DFT results

| Crystal | Symmetry | Case | Functional | Remark | Result |
|---|---|---|---|---|---|
| Pd6S | P-31c | - | DFT (PBEsol) | - | electronic density of states near the Fermi level (within about 0.4 eV) 0.655 states/eV per atom |
| Sc5ZrP6 | C2/m | neutral Zr-on-Sc antisite (site 2 of 3), 36-atom cell | DFT (PBEsol) | - | electronic density of states near the Fermi level (within about 0.4 eV) 0.239 states/eV per atom |
| Ca2Pd3Zn | R-3m | Sr substituting for Ca, 1 in 8 | HSE06 hybrid DFT | - | electronic density of states near the Fermi level (within about 0.4 eV) 0.272 states/eV per atom |
| tetragonal FePd9Ag2 | No. 123 | neutral palladium-on-silver antisite, cell size N_atoms = 24 | optPBE-vdW | - | electronic density of states near the Fermi level (within about 0.4 eV) 1.107 states/eV per atom; spin polarization near the Fermi level -18.86 %; net spin magnetic moment per cell 10.01 μ_B; largest local spin magnetic moment μ_spin 3.262 μ_B |
| 4Hc-tantalum diselenide | No. 186 | sodium-for-tantalum substitution (site 1 of 2), 1 out of 12 | optB88-vdW | doubtful: a label or description may not fit the structure that was computed | electronic density of states near the Fermi level (within about 0.4 eV) 0.577 states/eV per atom |
| rhombohedral MgFeCr3AlO8 | No. 160 | neutral vacancy on the chromium sublattice, cell size N_atoms = 28 | vdW-DF-C09 | not the ground state | electronic density of states near the Fermi level (within about 0.4 eV) 0.467 states/eV per atom; spin polarization near the Fermi level 18.73 %; net spin magnetic moment per cell 23.11 μ_B; largest local spin magnetic moment μ_spin 3.842 μ_B |
| orthorhombic Ba3Ga2Si2 | No. 71 | neutral interstitial argon, cell size N_atoms = 35 | HSE06 hybrid DFT | - | electronic density of states near the Fermi level (within about 0.4 eV) 0.296 states/eV per atom |
| orthorhombic MgCuSb | No. 62 | - | DFT (PBEsol) | - | electronic density of states near the Fermi level (within about 0.4 eV) 0.148 states/eV per atom |
| tetragonal CaY2Pd | No. 123 | neutral vacancy on the palladium sublattice, cell size N_atoms = 32 | N12 | - | electronic density of states near the Fermi level (within about 0.4 eV) 1.204 states/eV per atom |
| hexagonal Sc3Hf3MnTeSe | No. 174 | - | DFT (PBEsol) | - | electronic density of states near the Fermi level (within about 0.4 eV) 0.970 states/eV per atom; spin polarization near the Fermi level -0.28 %; largest local spin magnetic moment μ_spin 0.538 μ_B; magnetocrystalline anisotropy K per atom (K > 0 for an easy axis) -0.044 meV per atom; volumetric magnetocrystalline anisotropy K_mc (positive for easy axis, negative for easy plane) -0.362 MJ/m³; orbital magnetic moment μ_L of the most magnetic species -0.013 μ_B |
| monoclinic Sr2Ru3O8 | No. 12 | neutral vacancy on the ruthenium sublattice (site 1 of 2), cell size N_atoms = 26 | DFT (PBEsol) | - | electronic density of states near the Fermi level (within about 0.4 eV) 0.564 states/eV per atom; spin polarization near the Fermi level 25.72 %; net spin magnetic moment per cell 3.986 μ_B; largest local spin magnetic moment μ_spin 0.431 μ_B |
| L12 TaRh3 | No. 221 | iron-for-tantalum substitution, 1 out of 8 | HSE12 | - | electronic density of states near the Fermi level (within about 0.4 eV) 0.329 states/eV per atom; spin polarization near the Fermi level 5.15 %; net spin magnetic moment per cell 4.771 μ_B; largest local spin magnetic moment μ_spin 3.952 μ_B |
| trigonal TaWMoN3 | No. 143 | - | r2SCAN+rVV10+SOC | - | electronic density of states near the Fermi level (within about 0.4 eV) 0.573 states/eV per atom |
| tetragonal Ni3GeSe4 | No. 121 | neutral vacancy on the nickel sublattice (site 2 of 2), cell size N_atoms = 32 | HSE12s | doubtful: the cells may be in different spin or electronic states, so their differences needn't come from the stated change | electronic density of states near the Fermi level (within about 0.4 eV) 0.457 states/eV per atom |
| trigonal Ti6Al2N | No. 164 | zinc-for-aluminum substitution, 1 out of 6 | BEEF-vdW | - | electronic density of states near the Fermi level (within about 0.4 eV) 1.025 states/eV per atom |
| trigonal diplatinum silicide | No. 157 | nickel-for-platinum substitution (11-fold site), 1 out of 18 | HSE06 hybrid DFT | - | electronic density of states near the Fermi level (within about 0.4 eV) 0.143 states/eV per atom |